Ba2CuHgO4 (P4/mmm) by r2SCAN meta-GGA => computed band-gap energy 0.35 eV